Calculated properties

* KDySiS<sub>4</sub> in #4: r2SCAN (remark: 4f levels left out) calculated minimum direct band gap 3.28 eV
* C<sub>14</sub>H<sub>10</sub>FNOS in #2: r2SCAN+rVV10 E(VB) − E(VB−1) 0.15 eV
* Mg<sub>2</sub>IrAg in #123: r2SCAN shortest Mg–Ir distance 2.67 Å, shortest Mg–Ag distance 2.87 Å
* MgFeVO<sub>4</sub> in #76: r2SCAN+U width of the fully spin-polarized energy window below the VBM 1.39 eV, spin splitting between the conduction band edges 1.57 eV
* Ga<sub>3</sub>V<sub>8</sub>Mo<sub>4</sub>S<sub>24</sub> in #1: r2SCAN E_above_hull 25 meV atom⁻¹, cohesive energy of the solid 4.64 eV per atom, ρ 4.25 g/cm^3
* CaB<sub>4</sub>S<sub>7</sub> in #31: r2SCAN shortest B–S distance 1.90 Å, shortest Ca–S distance 2.94 Å
* KLiMgBr<sub>4</sub> in #11: r2SCAN+rVV10 calculated minimum direct band gap 4.65 eV
* Ce<sub>2</sub>Cu<sub>2</sub>O<sub>2</sub>TeSe in #99: r2SCAN Ce spin moment magnitude (with SOC) 0.92 μB, total m<sub>s</sub> (with SOC) 1.98 μB per formula unit
* CaTaO<sub>2</sub>N in #26: r2SCAN elastic shear modulus 106 GPa, Young's modulus 263 GPa, Poisson's ratio σ 0.24, ρ 7.23 g/cm^3, bulk modulus (K) 168 GPa, universal elastic anisotropy (A<sub>U</sub>) 0.13
* Zr<sub>4</sub>Co<sub>3</sub>Ni in #25: r2SCAN second-order elastic constant C<sub>44</sub> 59.5 GPa, second-order elastic constant C<sub>55</sub> 4.9 GPa, second-order elastic constant C<sub>66</sub> 69.5 GPa
* PdTe2O5 in C2/c: r2SCAN+rVV10 second-order elastic constant C<sub>11</sub> 110 GPa, second-order elastic constant C<sub>12</sub> 32.0 GPa, second-order elastic constant C<sub>13</sub> 23.9 GPa, second-order elastic constant C<sub>22</sub> 84.5 GPa, second-order elastic constant C<sub>23</sub> 25.0 GPa, second-order elastic constant C<sub>33</sub> 68.5 GPa
* Sr<sub>2</sub>ZnSn<sub>2</sub> in #12: r2SCAN V/N 30 Å^3/atom